DFT results

DFT (PBEsol) run on (010)-oriented CaLaO₄ surface (Cm, no. 8), 6.0-Å-thick slab finished: workfunction = 4.39 eV
r2SCAN+rVV10 run on MnFe₄Ni₁₅ (P4/mmm, no. 123), Cu on the Fe site (Cu(Fe)) (site 2 of 2), 25% Cu-doped finished: D(E) averaged from about 0.4 eV below to about 0.4 eV above EF = 0.623 states/eV per atom, spin polarisation of the electronic states near the Fermi level = -52.38 %, net spin magnetization integrated over the cell = 22.88 Bohr magnetons, max. atomic spin moment ms = 3.607 Bohr magnetons
r2SCAN+D3(BJ)-ATM run on In3GaP4 (I-42m), (100) surface, 14.4 Å film finished: surface energy = 1.20 J m⁻²
DFT (PBEsol) run on γ-titanium monoaluminide, Ag on the Al site (Ag(Al)), 1/16 substitution finished: D(E) averaged from about 0.4 eV below to about 0.4 eV above EF = 0.906 states/eV per atom